Computed values

Crystal	Symmetry	Theory	Result
Rb3Bi2PuTe6	C2/m	r²SCAN+rVV10	volume per atom 38 Å3/atom
Tm5(BO3)2F9	C2/c	r2SCAN meta-GGA	5d-projected electron count per Tm site in the occupied bands 1.0; occupied Tm 5d band centre relative to the VBM -3.53 eV; 2p-projected electron count per B site in the occupied bands 1.0; occupied B 2p band centre relative to the VBM -4.28 eV; 2p-projected electron count per O site in the occupied bands 4.9; occupied O 2p band centre relative to the VBM -2.33 eV
LaCu	Cmcm	r2SCAN meta-GGA	ΔH_f -0.1 eV atom⁻¹
V4O7F5	P1	r²SCAN+U shifted to the HSE06 gap	RI (long-wavelength limit) 2.08; optical permittivity ε_opt 4.34; real part of the complex refractive index at 589 nm 2.20; long-wavelength refractive-index anisotropy 0.608; Δn at 589 nm 0.741; direct absorption onset at α = 1 μm⁻¹ 2.82 eV
Mg2IrSi2	C2/m	r2SCAN meta-GGA	absorptive part of the interband relative permittivity at 3 eV 16; absorptive part of the interband relative permittivity at 5 eV 8.0
FrUSbO6	Imma	r²SCAN + SOC	spin splitting ΔE_VB 0.00 meV; valence-band linear Rashba/Dresselhaus spin-splitting coefficient 0.00 eV Å; conduction-band spin splitting Δ_c 0.00 meV; conduction-band spin-splitting constant α 0.00 eV Å
VFeCoRh	I-4m2	r2SCAN meta-GGA	bulk modulus K 184 GPa
HfNiCuSi2	I-4m2	r2SCAN meta-GGA	position of the reflectivity dip 740 nm; R at the reflectance dip 47 %
MgPd5As2	C2/m	r2SCAN meta-GGA	unscreened Drude plasma energy 4.02 eV; lowest bare plasma energy over all polarisations 3.70 eV; plasmonic figure of merit −ε′/ε″ at 633 nm 0.23; solar absorptance of an opaque sample 40 %; daylight transmission at 10 nm thickness 29 %; width of the energy range where the principal components of Re ε differ in sign 0.00 eV
V2Ru3Si	Cmmm	r2SCAN meta-GGA	magnetization M 0.3 μB/atom
BaCa2F8	C2/m	r2SCAN meta-GGA	calculated E_gap 1.4 eV
CaPtSn2	Cmcm	r2SCAN meta-GGA	Ca-site V_zz -2.21 ×10²¹ V/m²; electric field gradient asymmetry η at the calcium nucleus 0.87; absolute value of eQV_zz/h at the calcium nucleus 2.18 MHz; highest zero-field quadrupole resonance frequency of the Ca nuclei 0.428 MHz; Sn-site V_zz 13.2 ×10²¹ V/m²; electric field gradient asymmetry η at the tin nucleus 0.51
C12H12BiI3N2	P-1	r²SCAN+rVV10	average Bader volume per N atom 14.8 Å3; average Bader volume per H atom 6.7 Å3; average Bader volume per C atom 10.6 Å3; average Bader volume per Bi atom 23.3 Å3; average Bader volume per I atom 51.0 Å3
Ti2Ru5GaB2	P4/mbm	r2SCAN meta-GGA	Ti-site V_zz -1.67 ×10²¹ V/m²; electric field gradient asymmetry η at the titanium nucleus 0.54; absolute value of eQV_zz/h at the titanium nucleus 10.0 MHz; highest zero-field quadrupole resonance frequency of the Ti nuclei 2.08 MHz; Ga-site V_zz 2.96 ×10²¹ V/m²; electric field gradient asymmetry η at the gallium nucleus 0.00
Cs2Ca2Be3F12	P213	r2SCAN meta-GGA	ΔH_f -3.7 eV atom⁻¹
Rb5InI6	C2/m	r²SCAN+rVV10	electron DOS mass m_de 1.3 mₑ; effective conduction band density of states (300 K) 3.6e+19 per cm³; energy of the next conduction band above the lowest one 0.24 eV; m_h* 5.4 mₑ; m_dh* 6.1 mₑ; effective density of states in the valence band at 300 K 3.8e+20 per cm³